At the transition-state theory on rev-vdW-DF2//r2SCAN+rVV10 level, (cyclopentadienyl)tris(dimethylamido)hafnium adsorbed on a full inhibitor layer of aniline (bound by aniline → C6H6N* + ½ H2; 1.9 per nm²) on bare Ru(0001) (1.57 nm² cell) (remark: not checked against measurements; with estimated vibrations) shows a Arrhenius activation energy of molecular desorption (250 °C) of 0.83 eV, a log10 of the rate constant of molecular desorption in s⁻¹ (150 °C) of 9.2, a log10 of the rate constant of molecular desorption in s⁻¹ (250 °C) of 11.1 and a log10 of the rate constant of molecular desorption in s⁻¹ (350 °C) of 12.4.

According to transition-state theory on rev-vdW-DF2//r2SCAN+rVV10, MoO2Cl2 adsorbed on a full inhibitor layer of butyltrihydroxysilane (bound by Si(nBu)(OH)3 + H* → SiC4H11O2* + H2O; 2.8 per nm²), less one molecule per cell, on amorphous SiO2 with 4.1 OH per nm² (1.45 nm² cell) (remark: not checked against measurements; one patch of a glass that a learned potential made; the slab has a lower form; with estimated vibrations) has a Arrhenius activation energy of molecular desorption (400 °C) of 0.78 eV, a log10 of the rate constant of molecular desorption in s⁻¹ (250 °C) of 10.9 and a log10 of the rate constant of molecular desorption in s⁻¹ (400 °C) of 12.6.

According to transition-state theory on r2SCAN+rVV10, MoOCl4 adsorbed on a full inhibitor layer of bis(dimethylamino)dimethylsilane (bound by SiMe2(NMe2)2 + H* → SiC4H12N* + C2H7N; 1.8 per nm²), less one molecule per cell, on a-Al2O3 slab with 7.2 surface OH per nm² (1.11 nm² surface unit cell) (remark: not checked against measurements; one patch of a glass that a learned potential made; the slab has a lower form; with estimated vibrations) has a Arrhenius activation energy of molecular desorption (400 °C) of 1.03 eV, a log10 of the prefactor of molecular desorption in s⁻¹ (400 °C) of 17.6, a log10 of the rate constant of molecular desorption in s⁻¹ (250 °C) of 7.7, a log10 of the rate constant of molecular desorption in s⁻¹ (400 °C) of 9.9 and a log10 of the rate constant of molecular desorption in s⁻¹ (550 °C) of 11.3.

At the transition-state theory on optB88-vdW//r2SCAN+rVV10 level, Mo(CO)6 adsorbed on a full inhibitor layer of trimethoxy(propyl)silane (bound by Si(nPr)(OMe)3 → SiC5H13O2* + CH2O* + ½ H2; 2.0 per nm²) on bare molybdenum(110) (1.54 nm² surface unit cell) (remark: not checked against measurements; with estimated vibrations) shows a Arrhenius activation energy of molecular desorption (250 °C) of 0.60 eV, a log10 of the rate constant of molecular desorption in s⁻¹ (150 °C) of 9.2, a log10 of the rate constant of molecular desorption in s⁻¹ (250 °C) of 10.6 and a log10 of the rate constant of molecular desorption in s⁻¹ (350 °C) of 11.5.

At the transition-state theory on HSE06-D3(BJ)//r2SCAN+rVV10 level, (cyclopentadienyl)trimethoxohafnium adsorbed on amorphous Si3N4 film surface with NH2 and NH site densities of 4.3 and 4.3 nm⁻², respectively (1.16 nm² surface unit cell) (remark: not checked against measurements; one patch of a glass that a learned potential made; the slab has a lower form) shows a Arrhenius activation energy of molecular desorption (250 °C) of 1.23 eV, a log10 of the rate constant of molecular desorption in s⁻¹ (150 °C) of 8.0, a log10 of the rate constant of molecular desorption in s⁻¹ (250 °C) of 10.8 and a log10 of the rate constant of molecular desorption in s⁻¹ (350 °C) of 12.7.

According to transition-state theory on HSE06-D3(BJ)//r2SCAN+rVV10, SnCl4 adsorbed on adsorbate-free Si(100) with p(2×2) dimer buckling (1.18 nm² surface unit cell) (remark: not checked against measurements; a lower, reacted state exists) has a Arrhenius activation energy of molecular desorption (250 °C) of 0.51 eV, a log10 of the rate constant of molecular desorption in s⁻¹ (150 °C) of 9.5, a log10 of the rate constant of molecular desorption in s⁻¹ (250 °C) of 10.6, a log10 of the rate constant of molecular desorption in s⁻¹ (350 °C) of 11.4 and a log10 of the rate constant of molecular desorption in s⁻¹ (450 °C) of 12.0.

According to transition-state theory on rev-vdW-DF2//r2SCAN+rVV10, MoO2Cl2 adsorbed on a full inhibitor layer of (dimethylamino)trimethylsilane (bound by SiMe3(NMe2) → SiC3H9* + C2H6N*; 0.8 per nm²) on bare amorphous HfO2 (1.19 nm² cell) (remark: not checked against measurements; one patch of a glass that a learned potential made; with estimated vibrations) has a Arrhenius activation energy of molecular desorption (400 °C) of 1.12 eV, a log10 of the rate constant of molecular desorption in s⁻¹ (250 °C) of 6.2, a log10 of the rate constant of molecular desorption in s⁻¹ (400 °C) of 8.7 and a log10 of the rate constant of molecular desorption in s⁻¹ (550 °C) of 10.2.

At the transition-state theory on r2SCAN+rVV10 level, bis(tert-butylimido)bis(dimethylamido)molybdenum adsorbed on a full inhibitor layer of bis(dimethylamino)dimethylsilane (bound by SiMe2(NMe2)2 → SiC4H12N* + C2H6N*; 1.3 per nm²), less one molecule per cell, on bare W(110) (1.48 nm² cell) (remark: not checked against measurements; with estimated vibrations) shows a Arrhenius activation energy of molecular desorption (250 °C) of 1.01 eV, a log10 of the prefactor of molecular desorption in s⁻¹ (250 °C) of 19.7, a log10 of the rate constant of molecular desorption in s⁻¹ (150 °C) of 7.6, a log10 of the rate constant of molecular desorption in s⁻¹ (250 °C) of 10.0 and a log10 of the rate constant of molecular desorption in s⁻¹ (350 °C) of 11.5.

According to transition-state theory on r2SCAN+rVV10, bis(ethylcyclopentadienyl)ruthenium adsorbed on a full inhibitor layer of aniline (bound by aniline + OH* → C6H6N* + H2O; 4.2 per nm²) on Cu2O(100) with 5.6 bridging OH/nm² (model of native copper oxide) (1.43 nm² surface unit cell) (remark: not checked against measurements; with estimated vibrations) has a Arrhenius activation energy of molecular desorption (250 °C) of 0.59 eV, a log10 of the prefactor of molecular desorption in s⁻¹ (250 °C) of 18.2, a log10 of the rate constant of molecular desorption in s⁻¹ (150 °C) of 11.2 and a log10 of the rate constant of molecular desorption in s⁻¹ (250 °C) of 12.6.

According to transition-state theory on r2SCAN+rVV10, bis(ethylcyclopentadienyl)ruthenium adsorbed on a full inhibitor layer of 3-hexyne (bound by hexyne → C6H9* + ½ H2; 2.8 per nm²) on clean (100)-oriented TiN surface (1.78 nm² surface unit cell) (remark: not checked against measurements; its electronic state is in doubt; with estimated vibrations) has a Arrhenius activation energy of molecular desorption (250 °C) of 0.65 eV, a log10 of the prefactor of molecular desorption in s⁻¹ (250 °C) of 18.2, a log10 of the rate constant of molecular desorption in s⁻¹ (150 °C) of 10.5, a log10 of the rate constant of molecular desorption in s⁻¹ (250 °C) of 12.0 and a log10 of the rate constant of molecular desorption in s⁻¹ (350 °C) of 13.0.

At the transition-state theory on rev-vdW-DF2//r2SCAN+rVV10 level, B2H6 adsorbed on adsorbate-free Ge(100) with p(2×2) dimer buckling (1.28 nm² surface unit cell) (remark: this method missed its lab check on desorption) shows a Arrhenius activation energy of molecular desorption (250 °C) of 0.23 eV, a log10 of the rate constant of molecular desorption in s⁻¹ (150 °C) of 12.0, a log10 of the rate constant of molecular desorption in s⁻¹ (250 °C) of 12.5, a log10 of the rate constant of molecular desorption in s⁻¹ (350 °C) of 12.9 and a log10 of the rate constant of molecular desorption in s⁻¹ (450 °C) of 13.1.

At the transition-state theory on optB88-vdW//r2SCAN+rVV10 level, tricarbonyl(trimethylenemethane)ruthenium adsorbed on a full inhibitor layer of trimethoxy(propyl)silane (bound by Si(nPr)(OMe)3 + H* → SiC5H13O2* + CH4O; 2.0 per nm²) on a-TiO2 slab with 4.1 surface OH per nm² (1.46 nm² surface unit cell) (remark: not checked against measurements; one patch of a glass that a learned potential made; with estimated vibrations) shows a Arrhenius activation energy of molecular desorption (250 °C) of 0.76 eV, a log10 of the rate constant of molecular desorption in s⁻¹ (150 °C) of 8.5, a log10 of the rate constant of molecular desorption in s⁻¹ (250 °C) of 10.2 and a log10 of the rate constant of molecular desorption in s⁻¹ (350 °C) of 11.4.

According to transition-state theory on rev-vdW-DF2//r2SCAN+rVV10, tricarbonyl(trimethylenemethane)ruthenium adsorbed on a full inhibitor layer of trimethoxy(propyl)silane (bound by Si(nPr)(OMe)3 → SiC5H13O2* + CH3O*; 1.3 per nm²), less one molecule per cell, on clean (001) surface of C54-type TiSi2 (1.57 nm² surface unit cell) (remark: not checked against measurements; the slab has a lower form; with estimated vibrations) has a Arrhenius activation energy of molecular desorption (250 °C) of 3.04 eV, a log10 of the rate constant of molecular desorption in s⁻¹ (150 °C) of -17.0, a log10 of the rate constant of molecular desorption in s⁻¹ (250 °C) of -10.1 and a log10 of the rate constant of molecular desorption in s⁻¹ (350 °C) of -5.4.

At the transition-state theory on r2SCAN+rVV10 level, bis(ethylcyclopentadienyl)ruthenium adsorbed on a full inhibitor layer of (dimethylamino)trimethylsilane (bound by SiMe3(NMe2) + H* → SiC3H9* + C2H7N; 2.7 per nm²) on a-WO3 surface (4.1 OH nm⁻²) representing the native oxide of tungsten (1.46 nm² surface unit cell) (remark: not checked against measurements; one patch of a glass that a learned potential made; with estimated vibrations) shows a Arrhenius activation energy of molecular desorption (250 °C) of 0.56 eV, a log10 of the prefactor of molecular desorption in s⁻¹ (250 °C) of 18.2, a log10 of the rate constant of molecular desorption in s⁻¹ (150 °C) of 11.6 and a log10 of the rate constant of molecular desorption in s⁻¹ (250 °C) of 12.9.

At the transition-state theory on rev-vdW-DF2//r2SCAN+rVV10 level, butanethiol adsorbed on wurtzite CoO(0001) with 5.7 bridging OH per nm² (a model of cobalt's native oxide) (1.40 nm² cell) (remark: not checked against measurements; includes a rearrangement of the surface; this method nearly closes the oxide's gap) shows a Arrhenius activation energy of molecular desorption (250 °C) of 1.01 eV, a log10 of the rate constant of molecular desorption in s⁻¹ (150 °C) of 5.5, a log10 of the rate constant of molecular desorption in s⁻¹ (250 °C) of 7.8, a log10 of the rate constant of molecular desorption in s⁻¹ (350 °C) of 9.3 and a log10 of the rate constant of molecular desorption in s⁻¹ (450 °C) of 10.4.